Calculated properties

r²SCAN run on V_O in a-InGaZnO4, 168-atom supercell, sample 8, EF at the CBM, referenced to ½O2 (remark: a learned potential made the glass; not checked against measurements; corrected for the glass's own relaxation; a lower path may be missing) finished: lowest formation energy plus long-range migration barrier (charge +2) = 3.45 eV
DD-PBE0 run on a-In-Zn-O (In:Zn = 1:2) containing an H_i defect, 156-atom supercell, sample 1, EF at the CBM, referenced to ½H2 (remark: a learned potential made the glass; the activation energy is too high, to judge by measurements) finished: lowest formation energy plus long-range migration barrier (charge +1) = 0.40 eV
DD-PBE0 run on H_i in a-In-Ga-Zn-O (In:Ga:Zn = 1:1:2), 162-atom supercell, sample 8, EF at the CBM, referenced to ½H2 (remark: a learned potential made the glass; the activation energy is too high, to judge by measurements) finished: lowest formation energy plus long-range migration barrier (charge +1) = 0.67 eV
r²SCAN run on H_i in a-In-Sn-Zn-O (In:Sn:Zn = 3:1:2), 145-atom supercell, sample 4, EF at the CBM, referenced to ½H2 (remark: a learned potential made the glass; the activation energy is too high, to judge by measurements) finished: lowest formation energy plus long-range migration barrier (charge +1) = -0.22 eV
HSE06 (relaxed in HSE06) run on V_O in a-In-Ga-Zn-O (In:Ga:Zn = 4:2:3), 168-atom supercell, sample 4, EF at the CBM, referenced to ½O2 (remark: a learned potential made the glass; not checked against measurements) finished: lowest formation energy plus long-range migration barrier (charge +2) = 3.26 eV
DD-PBE0 run on V_O in a-In-Ga-Zn-O (In:Ga:Zn = 1:3:6), 154-atom supercell, sample 7, EF at the CBM, referenced to ½O2 (remark: a learned potential made the glass; not checked against measurements) finished: lowest formation energy plus long-range migration barrier (charge +2) = 5.66 eV
HSE06 (relaxed in HSE06) run on a-Ga-Zn-O (Ga:Zn = 1:5) containing an H_i defect, 150-atom supercell, sample 4, EF at the CBM, referenced to ½H2 (remark: a learned potential made the glass; the activation energy is too high, to judge by measurements) finished: lowest formation energy plus long-range migration barrier (charge +1) = 0.37 eV
HISS run on V_O in a-In-Ga-Zn-O (In:Ga:Zn = 10:1:1), 177-atom supercell, sample 6, EF at the CBM, referenced to ½O2 (remark: a learned potential made the glass; not checked against measurements; corrected for the glass's own relaxation) finished: lowest formation energy plus long-range migration barrier (charge +2) = 2.83 eV
r²SCAN run on a-In-Zn-O (In:Zn = 1:5) containing an H_i defect, 150-atom supercell, sample 3, EF at the CBM, referenced to ½H2 (remark: a learned potential made the glass; the activation energy is too high, to judge by measurements) finished: lowest formation energy plus long-range migration barrier (charge +1) = -0.06 eV
HISS run on V_O in a-In-Ga-Zn-O (In:Ga:Zn = 3:2:1), mean over samples, EF = E_CBM, vs. ½O2 (remark: a learned potential made the glass; not checked against measurements) finished: lowest formation energy plus long-range migration barrier (charge +2) = 4.41 eV
HISS run on V_O in a-In2O3, 180-atom supercell, sample 4, EF at the CBM, referenced to ½O2 (remark: a learned potential made the glass; not checked against measurements; the highest saddle's energy is only estimated) finished: lowest formation energy plus long-range migration barrier (charge +2) = 3.05 eV
HSE06 (relaxed in HSE06) run on V_O in a-Ga2O3, mean over samples, EF = E_CBM, vs. ½O2 (remark: a learned potential made the glass; not checked against measurements) finished: lowest formation energy plus long-range migration barrier (charge +2) = 5.28 eV